Simulation summary

[r²SCAN+rVV10] B at the coincidence interface of Rh(111) with two sheets of graphene, most stable site, one solute atom per 0.81 nm², matched at 13:16 surface cells, rotated by 13.9°, graphene strained by -1.6% and -1.6% (remark: an idealized interface, with no sites tried inside the graphene): shortest B-Rh distance from the solute = 2.03 Å, Bader charge of the B solute = 0.30 e, Voronoi volume of the B solute = 8.8 Å³
[transition-state theory on r²SCAN-D4//PBE0-D3(BJ)] gas-phase reaction GaMe2Et → GaHMe2 + C2H4 (remark: not checked against measurements): log10 of the high-pressure rate constant in s⁻¹ (200 °C) = -2.7, log10 of the high-pressure rate constant in s⁻¹ (300 °C) = 0.0, log10 of the high-pressure rate constant in s⁻¹ (400 °C) = 1.9
[rev-vdW-DF2//r²SCAN+rVV10] Cu2O(100) with 5.6 bridging OH/nm² (model of native copper oxide), reaction OH* + AcOH → OAc* + H2O (AcOH = acetic acid), 1.43 nm² cell (remark: r2SCAN+rVV10 missed its lab check on barriers): activation barrier (from the adsorbed state) = 0.49 eV, transition-state energy (relative to the separated reactants) = -0.30 eV
[ωB97M-V//ωB97X-D3(BJ)] gaseous W(CO)2(NH3)⁺, quartet, cation of: amminedicarbonyltungsten: electronic energy of the doublet relative to the quartet = 0.27 eV
[GGA-PBEsol] hydroxylated bixbyite In2O3(111) surface with 3.4 bridging OH/nm², band of the symmetric Si-C stretch of CH3 bonded to Si (one mode per cell) at the reacting site after the step O-H* + SiMe3(NMe2) → O-SiMe3* + HNMe2, 1.8 nm² cell (remark: not checked against measurements; the product may have lower forms; rough, from few k-points): infrared intensity (per cell, summed over both in-plane directions) = 0.7 km/mol
[rev-vdW-DF2] the reaction C2H4* → 2 CH2* on Cu(111) (remark: this method missed its lab check; the saddle has no imaginary mode on a rigid slab): activation barrier from the adsorbed reactant = 1.80 eV, energy of the transition state relative to the gas-phase reactant = 1.38 eV
[r²SCAN + Landauer transport] Co at a (10-12)[1-210] STGB in hcp Ru, substituting for Ru, 5.84 solute atoms per nm² (remark: this method missed its lab check on pure metals' clean boundaries; what a magnetic solute adds depends strongly on the functional; the functionals differ on the solute's moment; may not be converged): specific resistance of one spin channel alone (spin up) = 0.989 fΩ m², specific resistance of one spin channel alone (spin down) = 0.952 fΩ m²
[r²SCAN + Landauer transport] sulfur impurity at the Σ5 (210)[001] symmetric tilt boundary in fcc iridium, substituting for Ir, 1.21 solute atoms per nm² (remark: this method missed its lab check on pure metals' clean boundaries; may not be converged): specific resistance added to the clean boundary's = 0.099 fΩ m², specific resistance = 0.555 fΩ m², mean electron reflection probability = 53.2 %, Landauer conductance per area = 0.9594 ×10¹⁵ S/m²
[PBEsol on rescaled r²SCAN geometries] Rh [Fm-3m, cubic], freestanding 0.66 nm (111) film, 3 atomic layers, with 8 N atoms/nm² adsorbed in an ordered layer on the top face, 300 K, current along [1-21] (remark: not checked against measurements; functionals differ widely on its moments): ballistic conductance per width = 12.1 G₀/nm, ballistic conductance per cross-sectional area = 1.43 ×10¹⁵ S/m², ratio to the bulk's ballistic conductance per area = 0.618, ratio to the bulk's conductivity (at the same constant relaxation time) = 0.372, ratio to the clean film's ballistic conductance (along the same crystal direction) = 0.696
[ωB97M-V//ωB97X-D3(BJ)] gaseous AsFBr⁻, singlet, anion of: bromofluoroarsenic (remark: a ground state's spin is unsure): electronic energy of the triplet relative to the singlet = 0.10 eV
[B3LYP-D4/C-PCM] the third transition state in the aqueous cleavage of the Si-N bond of Si(NHSiH3)3-NH2 (a cluster model of silicon nitride) by H3PO4, 3 further explicit waters, etchant at 1 mol/L, associative path; at this point: Si-N breaks: Si-N distance (bond to the leaving group) = 2.880 Å, magnitude of the imaginary frequency = 46 cm-1
[DD-PBE0 on HSE06 geometries] bixbyite O3Y2, vacancy on the O sublattice, charge -1, spin 1/2, about C1 symmetry, nucleus: Y with 6 O at 2.25 to 2.34 Å, 3.85 Å from the atom with the most spin: net spin on the atom (in its Voronoi cell) = 0.075 electrons
[r²SCAN] amorphous In-Ga-Zn oxide (In:Ga:Zn = 3:1:1), O atom (bonded to 3 In and 1 Zn; 3.02 Å from the defect) at an O vacancy holding two H (charge 0; as two H on metals; the missing O was bonded to 2 In and 2 Zn; nearest metals Zn at 1.9 Å, In at 2.2 Å, Zn at 2.5 Å, In at 2.5 Å and Zn at 3.0 Å) (remark: not checked against measurements; a learned potential made the glass; with the core hole its sign may differ): initial-state O 1s binding-energy shift (relative to its element's mean in the defect-free film) = -0.27 eV, initial-state O 1s binding-energy shift (relative to the same atom without the defect) = -0.07 eV
[r²SCAN + harmonic transition-state theory] regular Al-O bond near the interface of Al2O3 on Ga-terminated GaAs(001), 1.2 Å into the amorphous Al2O3 from interface 1, the upper cation-terminated (001) face of GaAs against Al2O3, total charge 0, reaction: Al-O + H2 → Al-H + H-O (remark: one path at one site in one model; only H's modes are counted, with one too many at the saddle; no tunnelling; not checked against measurements): kinetic isotope effect on the forward rate, hydrogen over deuterium (at 125 °C) = 0.8, kinetic isotope effect on the forward rate, hydrogen over deuterium (at 400 °C) = 1.0, kinetic isotope effect on the reverse rate, hydrogen over deuterium (at 125 °C) = 1.4, kinetic isotope effect on the reverse rate, hydrogen over deuterium (at 400 °C) = 1.1
[r²SCAN+rVV10 with PBEsol's Born charges and ε∞] anatase TiO2 with 2 Y for Ti and 1 O vacancy in 16 formula units, lowest arrangement found, stress-free, space group P1, the ideal anatase cell's axes a ≤ b, single domain at 0 K and fixed strain (remark: this method missed its lab check; the anatase cell is probably only metastable; functionals disagree on whether it's polar; seems to include a switch that may be irreversible; the cell is polar, so this may be a frozen ferroelectric's response): permittivity between fields of ±1 MV/cm (along a) = 73.6, polarization induced by 1 MV/cm (along a, in the stiffer sense) = 4.23 μC/cm², energy density stored at 1 MV/cm (along a, in the stiffer sense) = 2.07 J/cm³, polarization induced by 1 MV/cm (along a, in the softer sense) = 8.62 μC/cm², energy density stored at 1 MV/cm (along a, in the softer sense) = 2.29 J/cm³
[rev-vdW-DF2] β-Si3N4(0001) (NH2: 6.0 nm⁻², NH: 6.0 nm⁻²), band of the scissor of NH2 bonded to Si (3 modes per cell) at the reacting site after the step N-H* + Hf(NEtMe)4 → N-Hf(NEtMe)3* + HNEtMe, 1.5 nm² cell (remark: such values missed their lab check in r2SCAN+rVV10; the product may have lower forms): harmonic wavenumber (intensity-weighted mean) = 1498 cm-1
[rev-vdW-DF2] CH3C(O)CHC(CH2)O ligand transfer from adsorbed Ni(CH3C(O)CHC(CH2)O)(acac) to the Ni(111) surface leaving adsorbed Ni(acac), acac: acetylacetonate (remark: this method puts whole depositions too far uphill): reaction energy (each species adsorbed separately) = 0.56 eV
[RPBE] Ti-segregated Mo(110)/TiN(001) coincidence interface, one solute atom per 0.84 nm², matched at 12:10 surface cells, rotated by 26.2°, TiN strained by -1.9% and -4.1% (remark: not checked against measurements; an idealized interface, with no sites tried inside the TiN): segregation energy from a substitutional site in bulk Mo (negative if bound) (most stable site) = -0.12 eV
[rev-vdW-DF2] surface-bound TiCl3 on silicon-terminated C54-TiSi2(111) (remark: this method missed its lab check on binding energies): harmonic free energy of adsorption at 10 Pa (200 °C) = -0.64 eV, harmonic free energy of adsorption at 10 Pa (300 °C) = -0.38 eV, harmonic free energy of adsorption at 10 Pa (400 °C) = -0.13 eV
[HSE06 ΔSCF] HfO2/SiO2 on Si0.75Ge0.25(001) strained to Si, O atom (bonded to 2 Si at 1.61 to 1.64 Å with an angle of 124°; 2.4 Å into the amorphous SiO2 from the SiO2/HfO2 interface nearest the channel's lower face) in a stack (remark: atoms' shifts narrowly missed their lab check; one small model of the interface; the alloy is an ordered stand-in): core-level O 1s binding-energy shift (relative to the mean line inside the amorphous SiO2 on the channel's upper face) = -0.21 eV
[transition-state theory on optB88-vdW//r²SCAN+rVV10 (no better than guessing on published processes)] pristine TiN(100) against an amorphous SiO2 surface carrying 4.1 OH groups per nm², initial uptake of bis(tert-butylimido)bis(dimethylamido)molybdenum after the inhibitor butanal (100 Pa; a full layer wherever it stays), precursor at 10 Pa (remark: r2SCAN+rVV10 missed its lab check on sticking probabilities; first steps on ideal surfaces, not a film's selectivity; one patch of a glass that a learned potential made; the slab has a lower form; this approach missed its lab check on selectivity; uptake on SiO2 may be too high; uptake on TiN(100) is rough): log10 of the uptake rate on TiN(100) over that on SiO2 (150 °C) = -54.9, log10 of the uptake rate on TiN(100) over that on SiO2 (250 °C) = -46.5, log10 of the uptake rate on TiN(100) over that on SiO2 (350 °C) = -40.8
[r²SCAN ΔSCF on r²SCAN+rVV10 geometries] bare amorphous InGaZnO4, surface Zn atom (bonded to 3 O, and to O of the adsorbate; 1.5 Å below the adsorbate-free surface's top heavy atom) beside reacted H2O2 (split into HO2 (on Zn) and H (on O)), coverage 0.86 per nm² (remark: its lab check passed, but had no case like this; one small patch, and a learned potential made the glass; other products may be lower): core-level Zn 2p3/2 binding-energy shift (relative to the substrate's own line) = 0.11 eV, initial-state part of the Zn 2p3/2 shift (relative to the substrate's own line) = -0.12 eV, final-state (screening) part of the Zn 2p3/2 shift (relative to the substrate's own line) = 0.23 eV
[PBEsol on HSE06 geometries] monoclinic HfO2 [P21/c, monoclinic], substitutional Mo impurity at the Hf site, charge -2, spin 1, about C1 symmetry, nucleus: Hf with 7 O at 1.99 to 2.28 Å, 3.93 Å from the atom with the most spin (remark: hardly checked against measurements for such a metal; this charge is never the stable one; the isotropic part lacks core polarization): isotropic ¹⁷⁷Hf hyperfine coupling a = 5.55 MHz, axial ¹⁷⁷Hf hyperfine coupling b (A∥ = a + 2b) = 0.42 MHz
[transition-state theory on RPBE with PBEsol's prefactor] isolated Mo adatom at the B-type step (triangular microfacet) on Pt(111) (remark: the same calculation in r2SCAN+rVV10 missed its lab check on barriers; the adatom is metastable, as it's lower once it enters or rearranges the surface): rate per path of hopping along the step's foot (25 °C) = 9800 s⁻¹, rate per path of hopping along the step's foot (100 °C) = 480000 s⁻¹, rate per path of hopping along the step's foot (250 °C) = 4.1e+07 s⁻¹, rate per path of hopping along the step's foot (400 °C) = 4.9e+08 s⁻¹
[RPBE] the Au vacancy on Au-terminated fluorite AuAl2(100), ideal cut, lowest-energy termination (remark: the same calculation in r2SCAN missed its lab check on pure metals' adatoms; its lowest form is 2 × Au vacancy plus Au on Al's site plus Al adatom; a lower path may exist; this ideal face wouldn't be stable in equilibrium): migration barrier = 0.64 eV, activation energy of diffusion, formation plus migration (stoichiometric crystal at 300 °C) = 0.95 eV, saddle-point energy relative to the unreconstructed defect = 0.57 eV
[RPBE-D3//r²SCAN+rVV10] octafluorocyclobutane adsorbed on Si(111), with one H on each top Si atom, coverage 0.87 per nm², intact (remark: not checked against measurements): adsorption energy (negative if bound) = -0.18 eV
[ωB97X-D3(BJ)] gaseous SOCl2⁻, doublet, anion of: thionyl chloride: Hirshfeld charge on the S atom = 0.26 e, Hirshfeld charge on the O atom = -0.28 e, Hirshfeld charge on each Cl atom = -0.49 e, Hirshfeld spin population on the S atom = 0.59, Hirshfeld spin population on the O atom = 0.35, Hirshfeld spin population on each Cl atom = 0.03
[harmonic transition-state theory on optB88-vdW//rev-vdW-DF2] MoO2Cl2* dissociation to MoOCl2* + O* at the (111) surface of molybdenum (remark: the same calculation in rev-vdW-DF2 missed its lab check on barriers; it probably has a faster way to split): log10 of the forward rate constant in s⁻¹ (200 °C) = 7.9, log10 of the forward rate constant in s⁻¹ (300 °C) = 8.8, log10 of the forward rate constant in s⁻¹ (400 °C) = 9.5, log10 of the backward rate constant in s⁻¹ (300 °C, per site at unit coverages) = 6.7, log10 of the reaction probability per collision from the gas (300 °C) = 0.0
[DFT-LDA] Al–Ge co-doped polar o-phase ZrO2 (Pca2_1) with Al on 6.25% and Ge on 3.12% of cation sites, compensated by vacancies on 1.56% of O sites, stress-free, one quasi-random Zr29Al2GeO63 cell, lowest unconstrained path found for polarization reversal in 32 formula units (remark: not checked against measurements; the polar phase is strongly distorted; may be too low): switching barrier = 69.3 meV per formula unit
[ωB97X-D3(BJ)] gaseous SnMe3(dmp), name: (3-dimethylaminopropyl)trimethyltin: Hirshfeld charge on the Sn atom = 0.49 e, least positive Hirshfeld charge on one methyl ligand = -0.16 e, most positive Hirshfeld charge on one methyl ligand = -0.14 e, Hirshfeld charge on the 3-dimethylaminopropyl ligand = -0.04 e
[PBE0-D3(BJ)//ωB97X-D3(BJ)] gas-phase dissociative ionization e⁻ + ZnMe(OSiMe3) → ZnMe⁺ + OSiMe3 + 2 e⁻ (remark: not checked against measurements): thermochemical threshold energy at 0 K = 11.72 eV
[HSE06-D3(BJ)//r²SCAN+rVV10] (101) face of α-cristobalite (SiO2) bearing 4.9 single silanols (≡Si–OH) per square nanometre, reaction O-AlEt2* + NH2 → O-AlEt(CH2CH2)* + NH3 (hydrogen abstraction by a radical; following O-H* + AlEt3 → O-AlEt2* + C2H6; the grafted Al is bonded to one O and one OH of the surface), 1.63 nm² cell (remark: not checked against measurements; no other adsorption site was searched): adsorption energy before reaction (negative if bound) = -0.58 eV